With r2SCAN meta-GGA, we obtain for NbPtSi (Pnma, no. 62) a calculated E_g of 0.00 eV.

With DD-r2SCANH with spin-orbit coupling, we obtain for bismuth arsenate (I4_1/amd, no. 141) a DD-r²SCANH E_g(min. direct) − E_g(fundamental) of 0.05 eV.

Calculations on HfTiZnN (Cmcm) with r2SCAN meta-GGA yield a calculated E_g of 0.00 eV.

As measured, MnAl (phase not stated) has a formation enthalpy of -43.4 kJ/mol. With r2SCAN meta-GGA, we obtain for τ-MnAl (P4/mmm) an E_f of -0.32 eV per atom.

With r2SCAN meta-GGA, we obtain for Eu2O2(CO3) (C2) (remark: the magnetic order is undecided) a magnetic moment of 1.50 μ_B/atom.

With r2SCAN+rVV10, we obtain for TlBi (Pm-3m, no. 221) a magnetic moment of 0.00 μ_B/atom.

Calculations on CePa3 (Pm-3m, no. 221) with DFT (PBE) yield a mean atomic volume of 25.4 Å3/atom.

Calculations on K6CuAsO2 (C2/m, no. 12) with DD-r2SCANH with spin-orbit coupling yield a calculated E_g of 2.16 eV.

Calculations on Pb3Mg4TiO12 (R3, no. 146) with r2SCAN+rVV10 yield an E_f of -2.17 eV per atom.

With r2SCAN meta-GGA, we obtain for Na3Bi4Te8 (P-3m1, no. 164) a calculated E_g of 0.00 eV.

With r2SCAN+rVV10, we obtain for the (20-1) surface of SrMo2N3 (C2/m, no. 12) a surface formation energy of 1.35 J/m2.

With DFT (PBE), we obtain for the Cl–Si(O)(O)–O–Si–NH2 surface dimer (ε = +0.5%) an energy cost of strain and steric crowding of 0.51 eV per dimer.

Calculations on the NV defect in the −1 charge state in zinc-blende SiC with a cap of three germanium atoms at a strain of (−2%, −2%, +1.2%) with ΔSCF r2SCAN with transition dipole from the orbitals yield a τ_rad of 37.1 ns.

Calculations on MoNiB (Cmcm) with r2SCAN meta-GGA yield a magnetic moment of 0.00 μ_B/atom.

Calculations on the (0001) surface of β-zirconium nitride chloride with r2SCAN+D4 yield a surface formation energy of 0.09 J/m2.

Calculations on IrTaO4 (I4_1md, no. 109) with r2SCAN meta-GGA yield a calculated density of 10.66 g/cm³, a decomposition energy (negative if stable) of 95 meV atom⁻¹ and a cohesive energy per atom of 6.47 eV per atom.